Relaxed structures from a DFT study of a Si vacancy near the interface of Si3N4 on Si(111)

They can include metastable forms and reference structures, such as a clean host or a free molecule. Learned potentials proposed many of the starting structures, and made any amorphous part.

A periodic cell (H25N83Si171, charge -1, net moment 1 μB), relaxed in r2SCAN:
279
Lattice="11.5491 0 0 0 13.3358 0 -0.9832 0.6514 26.3475" pbc="T T T"
Si 7.409 6.531 0.449
Si 1.603 3.424 0.497
Si 11.128 6.71 0.457
Si 3.607 6.948 0.559
Si 11.218 0.338 0.744
Si 5.253 3.63 0.718
Si 1.783 10.208 0.662
Si 5.679 10.242 0.727
Si 3.485 0.243 0.804
Si 9.318 10.264 0.933
Si 9.33 3.412 1.002
Si 7.486 0.216 1.161
Si 1.622 5.725 1.151
Si 11.315 9.022 1.278
Si 7.469 8.887 1.394
Si 5.43 5.791 1.534
Si 3.681 9.122 1.458
Si 1.573 12.425 1.502
Si 3.461 2.449 1.638
Si 7.243 2.509 1.618
Si 9.306 5.695 1.591
Si 5.457 12.448 1.567
Si 11.313 2.442 1.725
Si 9.427 12.445 1.818
Si 1.684 5.714 3.616
Si 11.334 9.046 3.732
Si 7.449 9.029 3.795
Si 3.639 9.073 3.819
Si 9.33 5.74 3.935
Si 5.452 5.772 3.895
Si 1.631 12.44 3.875
Si 5.463 12.483 3.916
Si 11.289 2.416 4.036
Si 7.359 2.464 3.96
Si 3.525 2.569 4.011
Si 9.416 12.424 4.099
Si 1.695 7.904 4.524
Si 11.319 4.672 4.633
Si 9.399 7.983 4.616
Si 3.567 11.296 4.612
Si 7.401 11.296 4.613
Si 5.432 1.382 4.745
Si 7.378 4.672 4.725
Si 5.541 7.975 4.663
Si 11.331 11.242 4.689
Si 1.671 1.312 4.751
Si 9.308 1.34 4.753
Si 3.491 4.824 4.843
Si 1.839 7.713 6.911
Si 11.274 4.616 7.004
Si 5.501 7.843 7.009
Si 9.409 7.965 6.979
Si -0.2 11.212 7.024
Si 3.59 11.267 6.956
Si 7.363 11.301 6.985
Si 1.656 1.275 7.093
Si 9.313 1.265 7.101
Si 5.417 1.486 7.097
Si 7.404 4.622 7.076
Si 3.769 6.264 7.589
Si -0.196 6.828 7.739
Si 1.741 10.02 7.69
Si 9.341 10.201 7.702
Si 7.485 6.846 7.779
Si 5.472 10.114 7.783
Si -0.27 13.473 7.835
Si 3.603 13.488 7.793
Si 7.32 0.227 7.864
Si 1.588 3.492 7.879
Si 9.338 3.485 7.859
Si 5.367 3.795 7.926
Si 3.663 6.665 10.025
Si 1.711 10.133 10.012
Si 9.355 10.165 10.025
Si -0.212 6.795 10.09
Si 7.424 6.812 10.134
Si 5.487 10.151 10.146
Si 3.626 13.457 10.125
Si 1.642 3.496 10.229
Si 9.348 3.461 10.237
Si -0.256 13.525 10.203
Si 5.594 3.514 10.264
Si 7.387 13.479 10.255
Si -0.243 9.056 10.697
Si 3.625 2.355 10.826
Si 3.567 8.925 10.768
Si 7.45 9.049 10.827
Si 9.369 5.725 10.862
Si 1.697 12.359 10.853
Si 9.363 12.352 10.87
Si 1.712 5.736 10.986
Si -0.281 2.416 11.118
Si 5.554 5.713 11.129
Si 5.463 12.335 11.097
Si 7.451 2.334 11.177
Si -0.272 9.068 12.987
Si 3.604 2.34 13.121
Si 3.483 9 13.102
Si 7.402 9.069 13.145
Si 9.36 5.792 13.184
Si 9.376 12.336 13.194
Si 1.672 12.431 13.191
Si 1.779 5.793 13.382
Si -0.3 2.552 13.549
Si 5.397 12.299 13.539
Si 7.472 2.294 13.648
Si 5.598 5.728 13.565
Si 9.368 8.036 13.864
Si -0.202 11.242 13.874
Si 1.665 1.347 14.019
Si 5.438 8.079 13.996
Si 7.449 11.234 14.015
Si 3.643 4.47 14.083
Si 1.533 8.047 14.063
Si 3.386 11.09 14.137
Si -0.248 5.023 14.196
Si 9.533 1.056 14.29
Si 5.311 1.197 14.331
Si 7.635 4.65 14.34
H 7.632 11.035 15.487
N 9.68 8.217 15.586
N 5.395 8.711 15.612
N 0.145 11.215 15.619
N 1.948 1.437 15.732
N 3.521 3.869 15.689
H 7.093 2.149 15.792
N -0.541 5.867 15.818
N 1.039 8.424 15.792
N 3 10.441 15.79
N 9.85 13.579 15.853
N 8.09 4.812 16.041
H 9.37 9.112 15.954
N 4.771 1.222 16.069
H 6.162 8.389 16.198
Si 3.332 2.232 16.309
Si -0.423 7.611 16.305
Si 1.33 10.101 16.31
H 1.528 0.763 16.375
Si 9.719 5.008 16.634
Si 4.304 9.574 16.613
Si -0.585 12.391 16.649
H -0.307 3.165 16.655
N 7.147 2.252 16.805
N 10.271 3.385 16.848
Si 8.768 13.359 17.191
Si 7.097 3.944 17.261
Si 4.016 4.389 17.273
N 7.045 13.014 17.262
Si 5.939 1.152 17.37
N 5.621 4.617 17.509
H 3.224 7.635 17.5
H 8.186 7.857 17.534
H 3.514 12.435 17.566
H 1.983 5.428 17.663
N 5.217 10.576 17.666
N 9.671 11.905 17.66
N 0.645 13.053 17.724
N 3.662 8.509 17.782
N 3.245 2.866 17.89
N 2.922 5.524 18.032
N 10.841 8.159 18.042
N 1 10.401 18.016
Si 6.611 11.507 18.03
H 0.304 0.555 18.191
N 9.583 5.806 18.16
Si 9.639 2.717 18.281
N 9.385 1.042 18.427
Si 9.278 7.431 18.399
N 7.848 10.363 18.528
N 3.219 12.165 18.499
N 8.165 3.612 18.642
Si 1.554 11.94 18.705
H 10.112 5.382 18.915
N 5.129 1.435 19.015
Si 0.088 9.342 19.034
Si 9.243 11.216 19.133
H 0.155 3.512 19.152
Si 4.451 11.158 19.165
Si 4.436 8.379 19.293
N -0.602 2.9 19.429
N 6.129 8.118 19.366
H 7.333 1.076 19.539
Si 3.752 2.55 19.452
N 5.882 12.071 19.476
Si 3.068 5.575 19.742
Si 7.343 9.259 19.679
Si 8.692 0.672 19.938
H 1.634 1.705 19.926
N 8.477 7.78 19.995
N 10.346 10.163 20.002
N 3.705 7.122 20.139
Si 7.783 4.183 20.174
Si 5.582 13.586 20.169
N 4.054 4.158 20.27
N 6.597 5.419 20.286
N 4.126 9.817 20.256
N 8.593 12.333 20.306
N 1.182 9.005 20.352
N 1.507 11.975 20.44
N 2.433 1.97 20.498
N 1.515 6.112 20.529
Si 6.826 7.018 20.469
Si 2.2 7.69 20.825
H 9.083 7.883 20.817
N 9.276 4.528 20.935
Si 10.372 3.166 21.003
N 9.17 1.82 21.153
N 6.766 3.242 21.233
Si 5.496 4.415 21.223
N 7.197 9.944 21.214
N 4.37 12.971 21.269
Si 1.36 10.496 21.369
N 6.574 0.655 21.565
Si 2.768 12.52 21.625
Si 7.736 11.56 21.711
N 0.33 3.92 21.786
Si 10.211 10.116 21.782
Si 0.656 5.582 21.903
Si 7.61 1.966 21.973
Si 3.769 9.653 22.031
N 6.522 7.366 22.139
Si 2.068 1.96 22.215
N 2.742 10.94 22.333
N 2.733 8.261 22.368
Si 9.419 5.048 22.525
N 10.701 6.219 22.518
Si 6.6 8.986 22.549
N 0.148 10.453 22.515
N 9.118 11.184 22.597
Si 5.489 13.151 22.576
N 9.604 8.713 22.75
N 2.422 13.676 22.785
N 5.172 5.002 22.863
N 6.527 11.901 23.009
H 2.602 5.497 23.1
N 5.076 9.562 23.068
N 0.595 1.928 23.198
N 3.33 2.702 23.242
N 8.043 5.516 23.316
N 1.682 5.898 23.281
N 9.946 3.628 23.407
Si 6.445 6.124 23.387
Si 0.095 3.535 23.494
Si 10.477 7.492 23.646
N 7.812 1.913 23.669
Si 1.974 7.559 23.771
Si 8.904 9.938 23.791
Si 3.296 1.09 24.041
Si 4.381 3.867 24.002
N 4.964 13.926 24.014
N 0.424 8.225 24.122
N 7.287 9.547 24.082
Si 5.941 10.668 24.078
Si 0.196 9.964 24.177
Si 6.356 1.548 24.565
Si 9.118 2.687 24.594
Si 0.584 1.729 24.912
N 5.602 3.009 24.863
N 10.175 10.183 24.898
Si 8.34 5.722 25.001
H 3.914 7.978 24.957
H 2.043 11.193 24.977
N 6.716 6.468 25.143
N 9.663 6.9 25.116
N 0.628 3.507 25.165
H 6.276 3.685 25.218
N 2.963 7.685 25.162
H 4.955 12.28 25.223
H 3.307 5.547 25.322
N 1.134 10.853 25.267
H 10.133 11.103 25.32
N 2.168 1.03 25.403
N 10.344 1.487 25.358
N 3.848 4.694 25.392
N 5.054 11.276 25.381
N 8.528 4.055 25.596
H 7.669 13.355 25.617
H 8.153 11.308 25.84
N 7.065 0.791 25.872

A periodic cell (H25N83Si171, charge -1, net moment 1 μB), relaxed in r2SCAN:
279
Lattice="11.5491 0 0 0 13.3358 0 -0.9832 0.6514 26.3475" pbc="T T T"
Si 1.58 3.377 0.501
Si 7.391 6.488 0.475
Si 11.092 6.67 0.508
Si 3.586 6.909 0.588
Si 11.199 0.298 0.738
Si 5.244 3.589 0.714
Si 1.763 10.165 0.678
Si 5.667 10.195 0.717
Si 3.467 0.172 0.767
Si 9.294 10.222 0.945
Si 9.309 3.373 1.017
Si 7.461 0.186 1.167
Si 1.596 5.678 1.184
Si 11.288 8.982 1.298
Si 7.446 8.837 1.407
Si 3.665 9.083 1.472
Si 1.548 12.381 1.497
Si 5.44 12.392 1.546
Si 3.45 2.366 1.569
Si 7.226 2.482 1.649
Si 5.413 5.738 1.567
Si 11.291 2.397 1.731
Si 9.256 5.636 1.663
Si 9.402 12.409 1.817
Si 1.589 5.667 3.656
Si 11.28 8.977 3.748
Si 3.607 9.022 3.831
Si 7.409 8.958 3.815
Si 3.515 2.369 3.906
Si 5.447 5.697 3.945
Si 1.593 12.372 3.87
Si 5.444 12.389 3.885
Si 7.313 2.408 3.998
Si 11.255 2.361 4.041
Si 9.204 5.638 4.051
Si 9.385 12.38 4.099
Si 1.659 7.87 4.543
Si 3.468 4.599 4.634
Si 3.538 11.244 4.61
Si 7.38 11.233 4.614
Si 1.629 1.239 4.745
Si 5.421 1.25 4.735
Si 11.237 4.611 4.67
Si 5.491 7.918 4.701
Si 9.346 7.903 4.65
Si 11.29 11.185 4.693
Si 9.276 1.296 4.772
Si 7.237 4.533 4.992
Si 1.702 7.85 6.937
Si 3.656 4.455 6.971
Si 11.231 4.588 7.031
Si 9.332 7.9 7.011
Si -0.259 11.234 7.031
Si 3.571 11.269 6.952
Si 7.371 11.309 6.989
Si 1.647 1.252 7.089
Si 9.289 1.271 7.123
Si 5.419 1.485 7.057
Si 5.496 7.921 7.056
Si 7.139 4.436 7.499
Si 1.685 10.107 7.7
Si 9.308 10.161 7.714
Si 7.295 0.226 7.841
Si 1.653 3.511 7.803
Si 3.617 6.686 7.773
Si -0.249 6.809 7.759
Si 5.478 10.171 7.795
Si -0.293 13.492 7.832
Si 3.623 13.488 7.753
Si 9.288 3.48 7.917
Si 7.392 6.776 7.856
Si 5.872 3.665 9.984
Si 1.729 10.195 10.021
Si 9.383 10.213 10.034
Si -0.194 6.834 10.106
Si 3.678 6.777 10.147
Si 3.68 13.525 10.086
Si 1.748 3.534 10.176
Si 7.464 6.9 10.184
Si 5.517 10.214 10.159
Si 7.417 13.528 10.238
Si -0.223 13.564 10.2
Si 9.448 3.481 10.267
Si 3.824 2.476 10.64
Si -0.217 9.102 10.704
Si 3.591 9.023 10.817
Si 1.744 12.425 10.838
Si 9.398 5.756 10.877
Si 7.482 9.127 10.858
Si 9.391 12.405 10.865
Si 1.729 5.764 10.99
Si -0.168 2.456 11.104
Si 5.621 5.752 11.101
Si 5.496 12.396 11.093
Si 7.526 2.392 11.159
Si 3.723 2.413 12.997
Si -0.244 9.101 12.992
Si 3.508 9.056 13.135
Si 9.397 5.823 13.195
Si 7.43 9.113 13.171
Si 9.408 12.369 13.189
Si 1.71 12.462 13.171
Si 1.811 5.819 13.382
Si -0.232 2.582 13.531
Si 5.638 5.756 13.546
Si 5.429 12.342 13.534
Si 7.528 2.334 13.634
Si 1.752 1.393 13.922
Si 9.398 8.068 13.872
Si -0.169 11.277 13.868
Si 5.466 8.108 13.997
Si 7.48 11.279 14.025
Si 3.688 4.501 14.058
Si 1.559 8.075 14.065
Si -0.211 5.045 14.2
Si 3.418 11.138 14.158
Si 9.586 1.085 14.286
Si 5.368 1.243 14.299
Si 7.671 4.68 14.341
H 7.662 11.092 15.498
N 2.025 1.453 15.643
N 9.706 8.235 15.594
N 5.403 8.708 15.625
N 0.169 11.236 15.613
N 3.555 3.891 15.661
H 7.135 2.161 15.787
N -0.511 5.879 15.827
N 1.062 8.441 15.796
N 3.019 10.471 15.807
N 9.88 13.6 15.856
N 4.818 1.254 16.037
N 8.115 4.833 16.046
H 9.397 9.127 15.97
H 1.639 0.721 16.241
H 6.156 8.366 16.219
Si 3.379 2.253 16.272
Si -0.398 7.624 16.311
Si 1.347 10.12 16.312
Si 9.746 5.018 16.638
Si 4.317 9.585 16.621
Si -0.557 12.41 16.65
H -0.292 3.164 16.654
N 7.185 2.263 16.801
N 10.288 3.391 16.848
Si 8.791 13.37 17.19
Si 7.119 3.956 17.258
Si 4.033 4.402 17.257
N 7.067 13.021 17.261
Si 5.969 1.164 17.354
N 5.639 4.623 17.499
H 3.229 7.649 17.499
H 8.206 7.846 17.534
H 1.996 5.44 17.65
H 3.534 12.434 17.581
N 5.236 10.58 17.674
N 9.699 11.916 17.664
N 0.691 13.064 17.705
N 3.668 8.519 17.788
N 3.265 2.871 17.86
N 2.933 5.527 18.028
N 10.859 8.162 18.048
N 1.005 10.411 18.017
Si 6.63 11.513 18.029
H 0.403 0.604 18.135
N 9.614 5.805 18.169
Si 9.65 2.724 18.282
N 9.396 1.05 18.433
Si 9.299 7.429 18.404
N 7.867 10.365 18.527
N 3.238 12.165 18.515
N 8.177 3.621 18.646
Si 1.57 11.944 18.704
H 10.164 5.389 18.912
N 5.14 1.437 18.998
Si 0.102 9.347 19.037
Si 9.262 11.22 19.134
H 0.17 3.51 19.165
Si 4.472 11.16 19.177
Si 4.442 8.38 19.298
Si 3.76 2.555 19.429
N -0.597 2.908 19.435
N 6.136 8.117 19.366
H 7.341 1.071 19.541
N 5.905 12.074 19.478
Si 3.071 5.575 19.739
Si 7.355 9.257 19.673
Si 8.702 0.672 19.941
H 1.663 1.644 19.913
N 8.487 7.778 19.995
N 10.357 10.16 20.009
N 3.706 7.122 20.143
Si 7.79 4.185 20.177
Si 5.59 13.591 20.16
N 4.059 4.157 20.26
N 6.6 5.418 20.285
N 4.138 9.816 20.263
N 8.608 12.333 20.311
N 1.194 9.005 20.355
N 1.508 11.97 20.439
N 2.438 1.984 20.478
N 1.518 6.106 20.541
Si 6.833 7.016 20.47
Si 2.203 7.685 20.836
H 9.088 7.88 20.82
N 9.278 4.529 20.948
Si 10.373 3.165 21.006
N 9.171 1.821 21.158
N 6.77 3.243 21.234
Si 5.498 4.413 21.219
N 7.206 9.937 21.212
N 4.375 12.957 21.254
Si 1.363 10.493 21.375
N 6.569 0.66 21.563
Si 2.773 12.513 21.612
Si 7.747 11.552 21.71
N 0.331 3.914 21.797
Si 10.218 10.099 21.79
Si 0.659 5.575 21.919
Si 7.608 1.964 21.975
Si 3.771 9.649 22.034
N 6.528 7.357 22.142
Si 2.059 1.964 22.197
N 2.747 10.939 22.334
N 2.732 8.258 22.383
Si 9.415 5.039 22.541
Si 6.605 8.979 22.546
N 0.154 10.434 22.525
N 10.702 6.202 22.55
N 9.124 11.169 22.6
Si 5.489 13.142 22.566
N 9.609 8.697 22.767
N 2.417 13.68 22.753
N 5.168 4.994 22.863
N 6.533 11.896 23.005
H 2.612 5.498 23.097
N 5.082 9.554 23.062
N 0.581 1.91 23.184
N 3.316 2.697 23.24
N 8.037 5.508 23.331
N 1.69 5.889 23.29
N 9.935 3.616 23.42
Si 6.439 6.116 23.394
Si 0.083 3.514 23.497
N 7.8 1.902 23.672
Si 10.472 7.474 23.679
Si 1.974 7.547 23.788
Si 8.906 9.927 23.796
Si 3.285 1.075 24.021
Si 4.371 3.859 24
N 4.953 13.911 24.004
N 0.421 8.206 24.144
N 7.288 9.538 24.08
Si 5.944 10.659 24.072
Si 0.193 9.945 24.189
Si 6.342 1.534 24.565
Si 9.105 2.67 24.6
Si 0.569 1.694 24.896
N 5.585 2.993 24.865
N 10.172 10.17 24.909
Si 8.325 5.7 25.018
H 3.908 7.949 24.999
H 2.039 11.17 25.006
N 0.618 3.474 25.165
H 6.258 3.666 25.227
N 6.701 6.446 25.161
N 9.648 6.877 25.154
N 2.954 7.655 25.191
H 4.936 12.25 25.229
H 3.308 5.541 25.331
N 1.13 10.825 25.286
H 10.131 11.086 25.338
N 2.146 0.977 25.372
N 10.33 1.459 25.354
N 3.848 4.686 25.394
N 5.047 11.246 25.376
N 8.512 4.034 25.61
H 7.672 13.364 25.625
N 7.05 0.786 25.878
H 8.127 11.26 25.853

A periodic cell (H25N83Si171, charge -1, net moment 1 μB), relaxed in r2SCAN:
279
Lattice="11.5491 0 0 0 13.3358 0 -0.9832 0.6514 26.3475" pbc="T T T"
Si 1.591 3.384 0.488
Si 7.413 6.502 0.468
Si 11.121 6.678 0.489
Si 3.606 6.918 0.58
Si 11.207 0.307 0.738
Si 5.26 3.599 0.706
Si 1.778 10.174 0.67
Si 5.68 10.209 0.724
Si 3.476 0.177 0.762
Si 9.312 10.231 0.946
Si 9.324 3.385 1.009
Si 7.474 0.192 1.163
Si 1.626 5.682 1.184
Si 11.31 8.989 1.29
Si 7.461 8.853 1.41
Si 3.46 2.373 1.543
Si 3.679 9.094 1.469
Si 1.558 12.389 1.496
Si 7.24 2.486 1.635
Si 9.296 5.659 1.626
Si 5.432 5.752 1.551
Si 5.449 12.409 1.558
Si 11.303 2.409 1.725
Si 9.414 12.418 1.82
Si 1.641 5.67 3.67
Si 11.313 8.993 3.743
Si 3.629 9.038 3.829
Si 7.428 8.981 3.819
Si 3.512 2.372 3.867
Si 5.498 5.715 3.921
Si 1.603 12.386 3.868
Si 5.454 12.42 3.903
Si 7.334 2.439 3.98
Si 11.263 2.377 4.036
Si 9.28 5.686 3.986
Si 9.399 12.392 4.102
Si 1.691 7.876 4.549
Si 3.537 4.582 4.626
Si 9.378 7.938 4.641
Si 3.549 11.262 4.615
Si 7.387 11.261 4.625
Si 1.632 1.25 4.744
Si 5.419 1.308 4.728
Si 11.28 4.629 4.664
Si 5.512 7.931 4.697
Si 11.307 11.197 4.693
Si 9.281 1.31 4.768
Si 7.354 4.602 4.885
Si 1.773 7.79 6.942
Si 3.742 4.271 6.973
Si 11.274 4.616 7.027
Si 9.368 7.971 7.001
Si -0.241 11.227 7.031
Si 3.575 11.276 6.956
Si 7.333 11.391 7
Si 1.592 1.247 7.091
Si 9.265 1.303 7.118
Si 5.253 1.626 7.051
Si 5.536 7.915 7.051
Si 7.253 4.53 7.284
Si 1.712 10.075 7.709
Si 9.301 10.227 7.714
Si 1.668 3.49 7.824
Si 3.723 6.577 7.788
Si -0.222 6.835 7.761
Si 7.466 6.805 7.814
Si 5.479 10.176 7.802
Si 3.564 13.498 7.777
Si 11.218 13.482 7.839
Si 7.219 0.364 7.864
Si 9.32 3.52 7.884
Si 1.719 10.173 10.03
Si 9.362 10.203 10.035
Si 5.767 3.567 10.058
Si -0.201 6.822 10.109
Si 3.642 13.508 10.113
Si 1.718 3.509 10.203
Si 3.689 6.736 10.159
Si 7.446 6.855 10.158
Si 5.507 10.198 10.165
Si -0.251 13.552 10.206
Si 9.392 3.475 10.254
Si 7.382 13.544 10.256
Si 3.763 2.433 10.74
Si -0.235 9.089 10.704
Si 3.584 8.994 10.814
Si 7.465 9.087 10.845
Si 9.386 5.743 10.874
Si 1.713 12.404 10.85
Si 9.357 12.396 10.864
Si 1.72 5.747 10.993
Si -0.219 2.449 11.103
Si 5.613 5.691 11.112
Si 5.472 12.382 11.098
Si 7.475 2.39 11.199
Si -0.261 9.089 12.993
Si 3.666 2.375 13.062
Si 3.498 9.036 13.134
Si 9.379 5.809 13.194
Si 7.415 9.094 13.161
Si 9.384 12.362 13.191
Si 1.688 12.451 13.187
Si 1.798 5.804 13.387
Si -0.262 2.568 13.536
Si 5.411 12.329 13.54
Si 5.625 5.74 13.555
Si 7.509 2.315 13.658
Si 9.382 8.053 13.871
Si -0.189 11.264 13.871
Si 1.712 1.374 13.976
Si 5.455 8.091 14.001
Si 7.461 11.26 14.02
Si 3.673 4.485 14.072
Si 1.545 8.062 14.063
Si -0.228 5.034 14.2
Si 3.402 11.121 14.155
Si 9.559 1.075 14.295
Si 5.345 1.227 14.32
Si 7.655 4.664 14.35
H 7.643 11.067 15.493
N 9.695 8.226 15.594
N 5.401 8.71 15.623
N 0.156 11.224 15.617
N 1.985 1.449 15.694
N 3.543 3.881 15.678
H 7.124 2.151 15.796
N -0.522 5.872 15.826
N 1.052 8.432 15.794
N 3.01 10.459 15.805
N 9.872 13.589 15.859
H 9.389 9.121 15.966
N 4.796 1.238 16.058
N 8.106 4.825 16.053
H 6.16 8.377 16.215
H 1.58 0.746 16.316
Si 3.357 2.243 16.292
Si -0.408 7.616 16.309
Si 1.339 10.11 16.311
Si 9.738 5.011 16.64
Si 4.311 9.579 16.62
H -0.297 3.159 16.652
Si -0.568 12.4 16.652
N 7.17 2.256 16.81
N 10.284 3.385 16.85
Si 8.783 13.363 17.192
Si 7.112 3.949 17.264
Si 4.03 4.395 17.267
N 7.06 13.015 17.263
Si 5.956 1.157 17.364
N 5.634 4.619 17.513
H 3.228 7.641 17.502
H 8.199 7.842 17.536
H 3.528 12.434 17.578
H 1.994 5.432 17.66
N 5.23 10.575 17.674
N 9.689 11.909 17.665
N 0.673 13.056 17.718
N 3.667 8.513 17.789
N 3.259 2.87 17.878
N 2.933 5.525 18.033
N 10.853 8.157 18.047
N 1.005 10.402 18.018
Si 6.625 11.508 18.03
H 0.356 0.576 18.168
N 9.607 5.801 18.171
Si 9.648 2.718 18.283
N 9.394 1.043 18.433
Si 9.293 7.425 18.404
N 7.862 10.361 18.529
N 3.232 12.162 18.511
N 8.177 3.614 18.647
Si 1.566 11.937 18.704
H 10.163 5.389 18.912
N 5.137 1.434 19.009
Si 0.099 9.34 19.037
Si 9.257 11.215 19.136
H 0.167 3.506 19.161
Si 4.467 11.157 19.174
Si 4.442 8.377 19.297
Si 3.76 2.551 19.44
N -0.595 2.899 19.434
N 6.136 8.115 19.369
H 7.34 1.067 19.543
N 5.9 12.069 19.478
Si 3.075 5.572 19.743
Si 7.353 9.255 19.677
Si 8.701 0.668 19.942
H 1.652 1.675 19.912
N 8.486 7.776 19.997
N 10.355 10.157 20.009
N 3.71 7.12 20.145
Si 7.792 4.182 20.177
Si 5.59 13.586 20.164
N 4.061 4.155 20.269
N 6.604 5.416 20.289
N 4.137 9.814 20.263
N 8.606 12.329 20.312
N 1.192 9 20.356
N 1.509 11.966 20.439
N 2.437 1.977 20.483
N 1.522 6.105 20.539
Si 6.833 7.014 20.471
Si 2.206 7.684 20.834
H 9.089 7.879 20.82
N 9.282 4.525 20.944
Si 10.375 3.16 21.005
N 9.172 1.816 21.158
N 6.773 3.24 21.235
Si 5.503 4.411 21.221
N 7.206 9.937 21.215
N 4.377 12.954 21.259
Si 1.365 10.489 21.373
N 6.571 0.655 21.566
Si 2.773 12.51 21.613
Si 7.748 11.551 21.713
N 0.336 3.912 21.793
Si 10.219 10.101 21.788
Si 0.665 5.573 21.915
Si 7.61 1.961 21.974
Si 3.775 9.648 22.034
N 6.529 7.358 22.143
Si 2.062 1.959 22.199
N 2.747 10.936 22.335
N 2.737 8.256 22.379
Si 9.421 5.04 22.534
N -0.841 6.204 22.538
Si 6.607 8.979 22.549
N 0.155 10.437 22.523
N 9.126 11.17 22.602
Si 5.491 13.138 22.569
N 9.613 8.698 22.763
N 2.42 13.675 22.756
N 5.177 4.992 22.864
N 6.537 11.895 23.009
H 2.614 5.492 23.103
N 5.083 9.556 23.068
N 0.583 1.906 23.182
N 3.32 2.695 23.241
N 8.047 5.512 23.327
N 1.693 5.889 23.289
N 9.941 3.615 23.412
Si 6.448 6.116 23.392
Si 0.088 3.512 23.49
N 7.805 1.902 23.672
Si 10.482 7.476 23.665
Si 1.98 7.548 23.782
Si 8.91 9.926 23.796
Si 3.289 1.073 24.021
Si 4.379 3.857 23.998
N 4.956 13.909 24.006
N 0.429 8.209 24.138
N 7.292 9.537 24.084
Si 5.948 10.659 24.077
Si 0.199 9.948 24.184
Si 6.347 1.531 24.564
Si 9.111 2.671 24.595
Si 0.573 1.694 24.893
N 5.591 2.99 24.865
N 10.178 10.171 24.908
Si 8.34 5.706 25.014
H 3.914 7.967 24.984
H 2.045 11.178 24.992
N 9.67 6.877 25.141
N 0.624 3.476 25.156
H 6.268 3.664 25.219
N 6.715 6.454 25.156
N 2.965 7.661 25.181
H 4.945 12.257 25.228
H 3.335 5.557 25.321
N 1.139 10.829 25.278
H 10.137 11.09 25.331
N 2.149 0.975 25.369
N 10.336 1.462 25.353
N 3.859 4.693 25.388
N 5.058 11.254 25.383
N 8.522 4.037 25.603
H 7.663 13.344 25.619
N 7.055 0.776 25.873
H 8.143 11.269 25.854
